Relaxed structures from a DFT study of these cases:
- C on O's site with added H near the interface of amorphous HfO2 on amorphous InGa3Zn2O8
- C on O's site near the interface of amorphous HfO2 on amorphous InGa3Zn2O8

They can include metastable forms and reference structures, such as a clean host or a free molecule. Learned potentials proposed many of the starting structures, and made any amorphous part.

A periodic cell (CGa30Hf40In10O159Zn20, charge +3, net moment 1 μB), relaxed in r2SCAN:
260
Lattice="11 0 0 0 11 0 0 0 25.96" pbc="T T T"
Ga 0.924 4.915 0.191
O 0.658 1.414 0.432
Ga 1.886 9.387 0.554
O 4.412 10.955 0.628
O 4.595 5.744 0.743
O 0.615 8.079 0.82
O 10.34 5.867 0.948
O 3.514 8.467 0.9
Zn 4.901 1.851 0.956
In 9.739 2.461 1.033
O 7.776 9.965 1.342
O 1.905 5.614 1.645
O 7.266 5.879 1.726
Zn 7.372 0.856 1.763
Zn 7.185 7.98 1.789
In 9.86 9.834 1.862
O 1.089 10.39 1.93
Zn 5.794 4.574 2.048
Ga 1.463 1.333 2.148
O 3.247 1.978 2.055
Ga 4.601 9.784 2.087
O 6.292 2.638 2.154
Zn 2.758 3.854 2.263
Ga 0.556 6.842 2.29
O 9.151 7.803 2.348
O 9.44 0.892 2.45
In 3.541 6.819 2.436
O 0.869 3.169 2.513
O 8.974 3.717 2.516
Ga 8.991 5.593 2.534
O 5.357 8.109 2.807
O 5.843 0.078 2.966
O 1.764 7.895 3.21
O 4.19 4.777 3.275
O 3.419 10.201 3.451
Zn 4.136 1.054 3.64
Zn 7.637 2.899 3.631
O 10.672 5.823 3.565
Ga 1.577 9.726 3.712
O 1.216 0.787 4.039
Ga 0.374 4.17 3.998
O 10.342 9.675 4.049
O 8.255 6.045 4.285
In 10.125 0.83 4.497
In 9.126 7.945 4.518
Ga 6.799 10.654 4.459
O 3.721 6.907 4.68
Ga 5.568 7.868 4.671
O 7.187 8.906 4.71
O 8.037 1.047 4.845
O 10.332 3.011 5.013
Ga 3.611 5.023 5.04
O 3.676 2.175 5.079
O 1.791 4.694 5.139
O 6.785 3.556 5.205
Ga 7.341 5.235 5.611
O 1.709 9.387 5.568
O 6.02 6.474 5.762
O 5.859 0.297 5.922
In 1.967 1.371 5.934
Ga 2.852 8.029 5.857
Zn 5.122 2.872 6.081
O 4.628 8.727 6.262
O 9.747 7.884 6.525
O 10.896 0.354 6.575
Ga 7.426 1.283 6.635
Zn 0.052 9.305 6.576
O 4.14 4.495 6.745
Ga 10.403 3.422 6.794
Zn 1.605 5.199 7.088
Ga 4.739 10.407 7.05
O 1.112 2.783 7.244
O 3.076 0.161 7.303
O 2.147 7.134 7.285
O 10.687 5.11 7.421
O 8.038 5.316 7.363
Zn 5.746 7.342 7.414
O 9.011 2.401 7.517
O 8.283 10.828 7.531
O 6.229 2.3 7.594
Ga 9.467 6.499 7.692
Ga 9.861 0.719 8.072
In 7.542 3.693 8.626
Ga 4.184 4.395 8.642
O 7.277 7.806 8.574
O 0.527 9.477 8.555
Ga 7.404 9.634 8.646
O 5.658 10.344 8.68
Ga 2.158 10.359 8.678
O 4.666 6.692 8.847
Zn 1.716 2.407 8.963
O 2.463 5.123 9.016
Ga 2.931 7.169 8.967
O 3.735 2.627 9.161
Zn 5.43 1.501 9.314
O 3.317 9.064 9.275
O 5.822 4.516 9.467
O 9.968 7.057 9.47
O 1.891 0.632 9.945
O 10.052 1.039 9.861
Ga 0.326 8.229 9.878
O 7.159 2.194 10.071
In 6.352 6.474 10.123
O 8.275 10.167 10.207
O 1.781 7.122 10.472
Ga 4.523 9.799 10.496
O 8.123 5.126 10.592
O 1.144 3.115 10.678
Ga 8.373 1.036 10.803
Ga 1.789 4.923 10.789
O 4.673 0.562 10.888
Zn 0.402 0.081 11.026
Ga 9.552 6.151 11.069
O 5.972 8.663 11.142
In 3.168 2.014 11.248
O 0.465 9.111 11.527
O 3.345 4.157 11.599
Zn 7.369 3.605 11.668
O 0.097 5.285 11.67
Ga 7.441 9.548 11.692
O 5.535 6.24 12.024
In 10.593 2.956 12.14
O 3.57 9.061 12.115
O 8.705 2.27 12.157
Ga 1.913 8.125 12.288
O 7.177 0.186 12.383
Ga 4.688 4.754 12.629
C 9.465 7.597 12.573
O 10.979 0.822 12.748
O 8.825 8.741 12.724
Zn 5.141 7.918 12.823
O 2.71 1.065 13.014
O 6.033 3.49 13.021
O 2.189 6.417 13.04
O 10.213 7.291 13.533
O 1.115 3.415 13.56
Zn 3.263 10.283 13.595
Zn 9.92 10.472 13.597
O 9.618 4.416 13.72
Hf 0.483 5.304 13.859
Hf 6.823 1.024 14.186
O 2.016 8.59 14.273
Hf 1.352 1.517 14.429
O 4.435 5.174 14.458
O 4.96 7.991 14.726
Hf 3.208 6.844 14.847
O 8.419 10.93 14.794
O 5.145 1.994 15.042
Zn 8.694 6.693 15.115
O 7.718 2.551 15.246
Hf 5.921 3.912 15.16
O 5.791 10.591 15.184
O 0.168 10.771 15.235
O 10.453 2.208 15.292
O 1.769 5.534 15.439
O 2.81 10.866 15.39
O 7.384 5.291 15.516
Hf 9.282 3.885 15.704
O 10.293 5.773 15.655
O 2.397 2.442 15.823
O 8.023 8.156 16.024
Hf 9.535 0.744 16.219
Hf 1.412 9.424 16.212
Hf 6.11 8.853 16.342
Hf 4.403 0.718 16.42
O 2.616 7.653 16.668
O 10.913 8.06 16.781
O 0.09 3.924 17.107
O 5.522 3.999 17.111
Hf 0.755 6.199 17.123
O 5.482 7.229 17.46
O 4.68 9.785 17.484
Hf 1.905 3.1 17.567
O 8.505 4.34 17.576
O 10.088 10.379 17.613
O 5.979 1.167 17.693
Hf 6.851 5.618 17.832
Hf 9.079 8.541 17.827
O 9.375 1.839 17.922
O 7.356 9.708 17.933
O 2.142 10.116 17.91
O 3.542 1.861 18.062
O 2.305 5.015 18.087
Hf 3.645 8.133 18.453
O 0.978 1.649 18.636
O 8.225 6.88 18.645
Hf 5.363 2.852 18.866
Hf 10 3.664 18.878
O 10.764 5.765 18.879
O 1.671 7.588 19.073
Hf 10.225 0.494 19.301
Hf 6.584 0.073 19.37
Hf 2.741 0.429 19.458
O 6.107 4.81 19.463
O 10.117 8.424 19.598
O 3.894 6.546 19.724
O 7.032 2.148 19.831
Hf 1.822 5.698 19.995
O 4.748 0.957 20.073
O 3.473 9.488 20.05
O 0.842 3.883 20.179
O 8.806 4.572 20.182
O 8.494 10.842 20.172
O 0.855 10.754 20.291
O 4.233 3.465 20.447
O 9.898 2.163 20.506
Hf 9.481 6.496 20.452
Hf 0.897 8.758 20.619
O 6.249 9.788 20.983
O 2.417 1.643 21.149
Hf 4.799 5.35 21.204
O 0.421 6.761 21.319
O 8.1 7.683 21.327
Hf 7.713 3.288 21.369
Hf 0.624 2.384 21.564
O 2.714 5.598 21.782
Hf 4.46 9.052 21.884
Hf 8.192 9.628 21.863
Hf 4.279 2.038 22.037
O 6.685 4.906 22.012
O 10.332 9.441 21.997
O 5.373 7.194 22.057
O 2.365 8.433 22.096
O 9.175 5.652 22.415
O 6.302 2.162 22.503
O 4.259 10.976 22.52
O 4.309 4 22.915
O 8.777 2.843 23.01
Hf 7.307 6.672 22.962
O 0.569 3.553 23.14
Hf 1.723 6.785 23.127
O 0.479 0.994 23.247
O 7.327 8.697 23.53
O 8.752 10.795 23.507
Hf 10.745 10.196 23.792
Hf 9.696 4.45 23.942
O 3.239 1.757 24.035
O 0.443 8.249 24.003
O 4.331 8.935 24.022
Hf 7.176 2.194 24.421
O 3.19 6.368 24.424
O 0.385 5.832 24.515
O 5.886 5.962 24.49
O 6.134 0.321 24.643
Hf 3.985 10.882 24.557
Hf 1.339 2.214 24.696
O 8.612 6.47 24.696
Hf 4.226 4.492 24.807
O 1.96 10.37 24.971
O 8.129 3.887 25.169
Hf 7.569 9.995 25.181
O 5.508 3.01 25.398
Hf 10.264 7.399 25.412
Hf 4.73 7.477 25.37
O 10.764 3.537 25.535
O 9.673 9.432 25.512
O 2.415 3.846 25.561
Zn 7.287 5.478 25.835
O 8.253 1.23 25.886
O 6.389 8.393 25.955

A periodic cell (CGa30Hf40In10O159Zn20), relaxed in r2SCAN:
260
Lattice="11 0 0 0 11 0 0 0 25.96" pbc="T T T"
O 6.259 8.39 0.008
Ga 0.855 4.842 0.177
O 0.629 1.339 0.406
Ga 1.791 9.378 0.572
O 4.498 5.737 0.736
O 4.286 10.995 0.673
O 0.451 8.123 0.85
O 10.261 5.851 0.939
O 3.425 8.46 0.911
Zn 4.768 1.893 1.001
In 9.74 2.443 1.11
O 7.696 9.964 1.3
Zn 7.282 0.851 1.707
O 1.812 5.526 1.657
O 7.168 5.867 1.704
Zn 7.067 7.979 1.787
In 9.782 9.8 1.837
O 1.044 10.383 1.975
O 6.215 2.637 2.141
Zn 5.692 4.586 2.081
Ga 4.494 9.786 2.103
Ga 1.401 1.301 2.158
O 3.154 2.039 2.196
Ga 0.491 6.789 2.261
O 0.581 3.041 2.398
O 8.999 7.793 2.372
O 9.336 0.856 2.481
Ga 8.88 5.636 2.539
In 3.451 6.782 2.454
O 8.901 3.742 2.567
Zn 2.611 3.857 2.701
O 5.22 8.094 2.859
O 5.77 0.072 2.997
O 1.701 7.865 3.148
O 4.215 4.935 3.378
O 3.344 10.169 3.5
Zn 7.546 2.874 3.624
O 10.581 5.818 3.557
Zn 4.039 1.017 3.724
Ga 1.504 9.663 3.763
Ga 0.136 4.086 3.889
O 10.29 9.649 4.009
O 1.165 0.774 4.099
O 8.173 6.071 4.298
In 10.076 0.81 4.521
In 9.043 7.97 4.541
Ga 6.738 10.687 4.497
O 1.874 4.294 4.558
Ga 5.41 7.919 4.717
O 7.078 8.918 4.728
O 8.005 1.036 4.925
O 3.439 6.94 4.911
O 10.224 3.006 5.066
O 6.586 3.578 5.092
Ga 3.427 5.092 5.157
O 3.66 1.983 5.282
Ga 7.199 5.211 5.545
O 1.607 9.326 5.622
O 5.874 6.457 5.695
O 5.859 0.31 5.995
In 1.883 1.279 6.056
Zn 5.037 2.937 6.157
Ga 2.747 8.043 6.199
O 4.566 8.739 6.344
O 9.706 7.932 6.529
O 10.801 0.357 6.583
Zn 0.013 9.338 6.734
Ga 7.44 1.228 6.755
Ga 10.425 3.473 6.832
O 4.029 4.545 6.819
Ga 4.741 10.426 7.122
O 1.025 2.696 7.339
O 7.929 5.232 7.255
O 3.034 0.049 7.431
O 10.511 5.206 7.397
Zn 5.691 7.268 7.385
O 6.292 2.417 7.585
O 9.053 2.399 7.591
Ga 9.107 6.639 7.72
O 8.277 10.834 7.725
O 2.009 7.492 7.792
Ga 9.878 0.705 8.198
O 7.403 7.631 8.282
Zn 0.88 5.966 8.393
O 5.777 10.362 8.629
In 7.664 3.748 8.719
Ga 4.124 4.704 8.729
O 0.436 9.826 8.684
O 4.5 6.72 8.775
Ga 7.471 9.447 8.784
Ga 2.216 10.357 8.938
Zn 1.707 2.678 9.064
Zn 5.442 1.722 9.188
O 3.707 2.905 9.152
O 10.09 6.952 9.394
O 5.89 4.688 9.543
Ga 2.897 7.412 9.537
O 2.37 5.467 9.604
O 3.472 9.22 9.666
O 1.924 0.804 10.005
O 9.896 1.084 10.026
Ga 10.736 8.704 10.017
O 8.97 9.465 9.989
O 7.182 2.198 10.109
In 6.129 6.681 10.209
O 8.616 4.565 10.518
O 6.51 8.821 10.466
O 1.371 7.812 10.631
Ga 4.973 9.959 10.589
O 4.886 0.778 10.729
O 1.005 3.191 10.766
Ga 8.301 1.063 10.997
Zn 0.434 0.456 11.145
Ga 9.443 6.144 11.102
In 3.308 1.967 11.218
Ga 1.791 4.839 11.376
Zn 7.269 3.644 11.631
O 4.47 6.664 11.593
Ga 8.086 9.026 11.607
O 3.389 3.945 11.772
O 10.975 5.351 11.783
O 0.056 9.579 11.805
In 10.328 3.165 12.159
O 6.954 6.715 12.185
O 7.71 10.76 12.197
C 8.308 7.222 12.386
O 4.812 9.529 12.374
O 8.375 2.186 12.507
Ga 4.59 5.07 12.468
Ga 1.226 8.035 12.5
O 2.853 0.893 12.93
O 10.988 1.24 12.861
O 6.052 4.08 12.943
O 2.104 6.266 12.883
Zn 5.496 7.857 12.92
O 1.195 3.643 13.468
Zn 10.404 10.295 13.478
O 10.845 7.518 13.637
Zn 3.612 10.215 13.613
O 9.656 4.278 13.843
Hf 0.293 5.546 13.944
O 2.302 8.66 13.959
Hf 7.444 0.849 14.099
Hf 1.599 1.851 14.14
O 4.277 5.261 14.348
Zn 8.868 7.319 14.315
O 5.785 2.036 14.725
Hf 3.213 6.934 14.707
O 8.926 10.657 14.693
O 5.048 7.895 14.806
Hf 5.684 4.025 15.037
O 0.548 10.721 15.024
O 6.162 10.614 15.246
O 8.535 2.123 15.334
O 1.714 5.684 15.427
O 3.104 2.465 15.483
O 3.343 10.594 15.513
O 7.29 5.046 15.6
O 10.08 5.95 15.686
O 0.51 2.054 15.848
Hf 9.117 4.102 15.82
O 8.021 7.997 15.924
Hf 9.967 0.798 16.099
Hf 4.627 0.999 16.108
Hf 1.628 9.449 16.143
Hf 6.191 8.833 16.351
O 2.833 7.738 16.572
O 0.082 8.098 16.721
O 5.388 3.911 17.042
O 10.96 4.062 17.038
Hf 0.679 6.175 17.105
Hf 1.865 2.97 17.163
O 5.519 7.142 17.482
O 10.093 10.341 17.486
O 5.972 1.174 17.608
Hf 9.157 8.438 17.642
O 8.425 4.207 17.733
Hf 6.826 5.55 17.809
O 3.513 1.833 17.877
O 9.546 1.779 17.882
O 7.494 9.607 17.86
O 4.963 9.667 17.904
O 2.118 10.142 17.872
O 2.186 4.8 18.032
Hf 3.734 8.035 18.435
O 1.077 1.825 18.624
O 8.255 6.807 18.582
Hf 5.281 2.793 18.821
Hf 10.071 3.595 18.898
O 10.756 5.716 18.91
O 1.684 7.472 18.956
Hf 6.389 10.864 19.175
Hf 10.045 0.358 19.255
Hf 2.665 0.494 19.324
O 6.088 4.713 19.447
O 10.138 8.402 19.49
O 3.87 6.413 19.661
O 6.92 2.059 19.8
Hf 1.783 5.585 19.928
O 4.629 0.902 19.978
O 3.254 9.389 20.065
O 8.327 10.754 20.084
O 0.764 10.756 20.172
O 8.867 4.5 20.266
O 4.168 3.412 20.434
O 0.718 3.887 20.359
Hf 9.457 6.484 20.42
O 9.852 2.034 20.454
Hf 0.968 8.737 20.468
O 6.109 9.701 20.9
O 2.361 1.563 21.155
Hf 4.743 5.293 21.191
O 0.401 6.777 21.249
Hf 7.608 3.233 21.271
O 8.026 7.652 21.282
Hf 0.552 2.251 21.526
O 2.661 5.586 21.747
Hf 8.066 9.597 21.785
Hf 4.352 9.024 21.864
O 10.225 9.441 21.901
Hf 4.207 1.988 22.009
O 6.639 4.881 21.988
O 5.274 7.156 22.016
O 2.269 8.428 22.126
O 6.221 2.128 22.504
O 9.14 5.721 22.483
O 4.236 10.943 22.524
O 8.708 2.781 22.918
O 4.234 3.956 22.904
Hf 7.226 6.659 22.945
O 0.484 3.439 23.127
Hf 1.623 6.758 23.071
O 0.41 0.908 23.236
O 7.145 8.698 23.457
O 8.631 10.745 23.459
Hf 10.617 10.133 23.706
Hf 9.672 4.342 23.835
O 3.169 1.699 24.018
O 0.331 8.205 23.96
O 4.248 8.907 24.015
Hf 7.101 2.203 24.404
O 3.083 6.347 24.406
O 0.298 5.782 24.498
O 5.778 5.955 24.466
Hf 3.925 10.849 24.566
O 6.072 0.307 24.698
Hf 1.268 2.146 24.675
O 8.433 6.66 24.743
Hf 4.132 4.469 24.789
O 8.013 3.965 24.997
O 1.928 10.316 24.977
Hf 7.478 9.927 25.13
O 5.418 2.998 25.404
Hf 4.613 7.445 25.359
Hf 10.178 7.355 25.38
O 10.66 3.49 25.523
O 2.319 3.806 25.473
O 9.575 9.414 25.471
Zn 7.208 5.499 25.805
O 8.209 1.324 25.895

A periodic cell (CGa30Hf40In10O159Zn20), relaxed in r2SCAN:
260
Lattice="11 0 0 0 11 0 0 0 25.96" pbc="T T T"
O 6.261 8.414 0.022
Ga 0.865 4.851 0.194
O 0.652 1.356 0.407
Ga 1.802 9.39 0.575
O 4.253 0.008 0.664
O 4.511 5.75 0.749
O 10.283 5.861 0.946
O 0.442 8.155 0.87
O 3.432 8.471 0.922
Zn 4.779 1.896 1.01
In 9.757 2.462 1.117
O 7.728 9.972 1.301
Zn 7.309 0.87 1.687
O 1.83 5.544 1.669
O 7.177 5.879 1.718
Zn 7.076 7.995 1.798
In 9.809 9.805 1.834
O 1.077 10.405 1.976
O 6.233 2.652 2.139
Zn 5.704 4.596 2.093
Ga 4.491 9.796 2.099
Ga 1.424 1.32 2.159
O 3.174 2.054 2.208
Ga 0.508 6.806 2.269
O 0.604 3.065 2.392
O 9.008 7.791 2.38
O 9.365 0.867 2.465
In 3.47 6.788 2.488
O 8.917 3.761 2.574
Ga 8.884 5.656 2.562
Zn 2.635 3.869 2.722
O 5.782 0.079 2.924
O 5.231 8.104 2.878
O 1.717 7.888 3.147
O 4.237 4.927 3.397
O 3.369 10.192 3.518
Zn 7.554 2.898 3.627
O 10.591 5.839 3.565
Zn 4.072 1.037 3.745
Ga 1.523 9.686 3.763
Ga 0.152 4.106 3.885
O 10.303 9.673 3.999
O 1.176 0.792 4.097
O 8.179 6.081 4.33
Ga 6.768 10.683 4.405
In 10.087 0.826 4.517
In 9.075 7.978 4.544
O 1.884 4.314 4.574
Ga 5.454 7.917 4.739
O 7.108 8.93 4.707
O 8.005 1.056 4.864
O 3.451 6.926 4.889
O 10.249 3.013 5.055
O 6.613 3.596 5.113
Ga 3.448 5.088 5.188
O 3.658 2.053 5.269
Ga 7.215 5.228 5.593
O 1.609 9.316 5.612
O 5.869 6.455 5.736
O 5.801 0.354 5.826
In 1.879 1.343 6.038
Zn 5.035 2.988 6.171
Ga 2.759 8.04 6.16
O 4.573 8.732 6.335
O 9.78 7.936 6.498
O 10.822 0.395 6.596
Ga 7.359 1.232 6.665
Zn 0.024 9.38 6.731
Ga 10.445 3.515 6.814
O 4.047 4.584 6.878
Ga 4.703 10.471 6.985
O 1.062 2.772 7.32
O 7.925 5.25 7.321
O 10.532 5.253 7.34
O 3.002 0.055 7.373
Zn 5.656 7.227 7.46
O 6.29 2.422 7.562
O 9.084 2.452 7.572
O 8.27 10.887 7.603
Ga 9.089 6.701 7.698
O 2.109 7.421 7.765
O 7.419 7.764 8.093
Ga 9.83 0.767 8.163
Zn 0.971 5.887 8.305
O 5.757 10.581 8.45
Ga 7.384 9.543 8.637
In 7.685 3.669 8.717
O 0.498 9.738 8.663
Ga 4.201 4.659 8.821
Ga 2.246 10.331 8.901
Zn 1.757 2.645 9.031
O 4.601 6.671 8.963
Zn 5.438 1.55 9.152
O 3.753 2.852 9.16
O 10.04 6.918 9.383
Ga 2.909 7.4 9.517
O 2.402 5.45 9.615
O 5.972 4.593 9.662
O 3.489 9.208 9.682
O 8.969 9.498 9.825
O 1.938 0.767 9.97
O 9.907 1.073 10.006
O 7.184 2.025 10.05
Ga 10.722 8.66 9.977
In 6.325 6.637 10.348
O 6.415 8.988 10.287
O 8.81 4.217 10.558
O 1.364 7.787 10.627
Ga 4.894 9.934 10.745
O 4.859 0.747 10.816
O 1.111 3.127 10.767
Ga 8.315 0.945 11
Ga 9.43 5.974 10.985
Zn 0.451 0.392 11.094
In 3.271 1.965 11.235
Ga 8.021 8.977 11.342
Ga 1.825 4.791 11.386
Zn 7.151 3.459 11.522
O 3.491 3.976 11.733
O 10.988 5.291 11.74
C 8.051 7.109 11.795
O 10.999 9.534 11.807
O 4.835 6.701 11.879
In 10.243 3.142 12.015
O 7.837 10.598 12.21
O 8.242 2.062 12.522
Ga 1.111 7.978 12.502
O 4.881 9.476 12.518
Ga 4.661 5.043 12.553
O 10.895 1.233 12.764
O 2.748 0.817 12.91
O 2.109 6.249 12.866
O 6.197 4.137 12.959
O 7.559 7.007 13.14
Zn 5.759 7.893 13.191
O 1.244 3.605 13.38
Zn 10.297 10.362 13.421
O 10.644 7.352 13.518
Zn 3.54 10.151 13.627
O 9.677 4.175 13.835
Hf 0.3 5.433 13.907
O 2.167 8.603 13.995
Hf 7.376 0.808 14.095
Hf 1.476 1.796 14.102
O 4.321 5.206 14.429
Zn 8.909 7.122 14.575
O 5.684 2.011 14.703
Hf 3.198 6.891 14.709
O 8.884 10.636 14.714
Hf 5.817 4.012 15.031
O 4.971 7.895 14.951
O 0.534 10.805 15.024
O 6.115 10.589 15.274
O 8.387 2.079 15.357
O 1.705 5.624 15.409
O 2.924 2.306 15.504
O 3.325 10.507 15.53
O 7.407 5.025 15.622
O 0.233 2.237 15.707
O 10.112 5.862 15.676
Hf 9.218 3.965 15.86
O 7.978 7.958 16.032
Hf 9.896 0.791 16.096
Hf 4.574 0.963 16.112
Hf 1.578 9.445 16.14
Hf 6.163 8.843 16.432
O 2.732 7.673 16.587
O 0.023 8.074 16.695
O 5.432 3.918 17.022
Hf 1.802 2.959 17.142
O 10.99 4.087 17.123
Hf 0.718 6.185 17.112
O 5.508 7.144 17.547
O 10.134 10.342 17.482
O 5.933 1.173 17.603
O 8.46 4.215 17.746
Hf 9.147 8.456 17.698
Hf 6.861 5.558 17.803
O 9.504 1.797 17.873
O 3.491 1.867 17.893
O 4.942 9.675 17.938
O 7.5 9.654 17.896
O 2.129 10.091 17.877
O 2.214 4.778 18.034
Hf 3.704 8.034 18.437
O 1.03 1.734 18.531
O 8.266 6.813 18.624
Hf 5.268 2.811 18.799
Hf 10.062 3.611 18.94
O 10.769 5.734 18.933
O 1.67 7.469 18.969
Hf 10.074 0.379 19.239
Hf 6.405 10.912 19.209
Hf 2.674 0.475 19.315
O 6.106 4.715 19.439
O 10.144 8.418 19.517
O 3.854 6.42 19.675
O 6.912 2.063 19.789
Hf 1.79 5.577 19.933
O 4.624 0.908 19.983
O 3.248 9.389 20.079
O 8.359 10.782 20.103
O 0.776 10.761 20.181
O 0.743 3.859 20.337
O 8.871 4.513 20.302
O 4.187 3.425 20.439
Hf 9.467 6.497 20.446
O 9.872 2.04 20.452
Hf 0.977 8.743 20.497
O 6.128 9.731 20.918
O 2.361 1.578 21.124
Hf 4.742 5.306 21.197
Hf 7.579 3.249 21.274
O 0.411 6.777 21.269
O 8.037 7.671 21.297
Hf 0.555 2.244 21.544
O 2.662 5.579 21.756
Hf 8.09 9.617 21.794
Hf 4.364 9.035 21.871
O 10.256 9.44 21.922
Hf 4.202 1.998 22.006
O 6.638 4.899 21.996
O 5.281 7.17 22.019
O 2.282 8.429 22.143
O 6.216 2.133 22.502
O 9.143 5.746 22.505
O 4.232 10.954 22.523
O 8.7 2.801 22.907
O 4.242 3.966 22.913
Hf 7.231 6.68 22.959
O 0.486 3.454 23.124
Hf 1.632 6.757 23.084
O 0.423 0.92 23.244
O 7.153 8.716 23.465
O 8.654 10.755 23.466
Hf 10.648 10.135 23.727
Hf 9.675 4.35 23.838
O 3.167 1.71 24.01
O 0.35 8.204 23.978
O 4.26 8.918 24.021
Hf 7.101 2.214 24.406
O 3.096 6.357 24.416
O 0.304 5.785 24.506
O 5.787 5.971 24.477
Hf 3.923 10.858 24.565
O 6.077 0.317 24.707
Hf 1.276 2.168 24.68
Hf 4.144 4.483 24.797
O 8.433 6.684 24.763
O 8.016 3.978 24.997
O 1.919 10.311 24.965
Hf 7.493 9.94 25.134
O 5.424 3.005 25.407
Hf 10.187 7.358 25.391
Hf 4.62 7.458 25.376
O 10.666 3.502 25.524
O 2.328 3.821 25.479
O 9.59 9.423 25.47
Zn 7.219 5.511 25.818
O 8.224 1.339 25.886
